Calculated properties

| crystal | symmetry | functional | result |
|---|---|---|---|
| C₂₄H₁₈N₆O₂ | No. 2 | r2SCAN+rVV10 | number of electrons in occupied 2p states per C atom 2.7; C 2p-band center vs. VBM (occupied states) -5.06 eV; number of electrons in occupied 1s states per H atom 0.7; H 1s-band center vs. VBM (occupied states) -6.14 eV; number of electrons in occupied 2p states per O atom 4.7; O 2p-band center vs. VBM (occupied states) -3.23 eV |
| Ca₅Cu₂In | No. 140 | DFT (r2SCAN) | number of electrons in occupied 3d states per Cu atom 9.9; copper 3d band centre (filled states only, Fermi level at zero) -2.99 eV; number of electrons in occupied 5s states per In atom 1.7; indium 5s band centre (filled states only, Fermi level at zero) -5.31 eV; number of electrons in occupied 5p states per In atom 3.8; indium 5p band centre (filled states only, Fermi level at zero) -1.18 eV |
| Cs2MoOS3 | Pnma | r2SCAN+rVV10 | number of electrons in occupied 5p states per Cs atom 6.0; Cs 5p-band center vs. VBM (occupied states) -7.18 eV; number of electrons in occupied 4d states per Mo atom 4.5; Mo 4d-band center vs. VBM (occupied states) -3.38 eV; number of electrons in occupied 2p states per O atom 4.7; O 2p-band center vs. VBM (occupied states) -3.31 eV |
| La₁₂Cu₅In | No. 71 | DFT (r2SCAN) | number of electrons in occupied 5s states per In atom 1.2; indium 5s band centre (filled states only, Fermi level at zero) -5.29 eV; number of electrons in occupied 5p states per In atom 2.3; indium 5p band centre (filled states only, Fermi level at zero) -1.22 eV |
| Pt5GeAs | P4/mmm | DFT (r2SCAN) | number of electrons in occupied 4s states per As atom 1.6; arsenic 4s band centre (filled states only, Fermi level at zero) -13.03 eV; number of electrons in occupied 4p states per As atom 3.4; arsenic 4p band centre (filled states only, Fermi level at zero) -6.00 eV |
| LaZn₂GaGe | No. 44 | DFT (r2SCAN) | number of electrons in occupied 4s states per Ga atom 1.3; gallium 4s band centre (filled states only, Fermi level at zero) -6.83 eV; number of electrons in occupied 4p states per Ga atom 2.5; gallium 4p band centre (filled states only, Fermi level at zero) -3.66 eV; number of electrons in occupied 4s states per Ge atom 1.4; germanium 4s band centre (filled states only, Fermi level at zero) -9.09 eV |
| GaSb₃Se₆ | No. 36 | r2SCAN+rVV10 | number of electrons in occupied 4s states per Ga atom 1.0; Ga 4s-band center vs. VBM (occupied states) -7.53 eV; number of electrons in occupied 4p states per Ga atom 1.7; number of electrons in occupied 5s states per Sb atom 1.9; Sb 5s-band center vs. VBM (occupied states) -8.40 eV; number of electrons in occupied 5p states per Sb atom 2.5 |
| Mg₂Rh₄AlSn | No. 123 | DFT (r2SCAN) | number of electrons in occupied 5p states per Sn atom 2.9; tin 5p band centre (filled states only, Fermi level at zero) -4.20 eV |
| AgAu₃Zn | No. 2 | DFT (r2SCAN) | number of electrons in occupied 4d states per Ag atom 9.9; silver 4d band centre (filled states only, Fermi level at zero) -4.58 eV; number of electrons in occupied 5d states per Au atom 9.8; gold 5d band centre (filled states only, Fermi level at zero) -4.62 eV; number of electrons in occupied 3d states per Zn atom 10; zinc 3d band centre (filled states only, Fermi level at zero) -7.80 eV |
| Cu2Sb-type MnAlGe | No. 129 | DFT (r2SCAN) | number of electrons in occupied 4p states per Ge atom 3.1; germanium 4p band centre (filled states only, Fermi level at zero) -4.05 eV |
| NbNi₆Te₂ | No. 107 | DFT (r2SCAN) | number of electrons in occupied 5p states per Te atom 4.3; tellurium 5p band centre (filled states only, Fermi level at zero) -4.62 eV |
| SrPt₅Au₇ | No. 44 | DFT (r2SCAN) | number of electrons in occupied 5d states per Pt atom 9.1; platinum 5d band centre (filled states only, Fermi level at zero) -2.92 eV; number of electrons in occupied 5d states per Au atom 9.7; gold 5d band centre (filled states only, Fermi level at zero) -4.09 eV |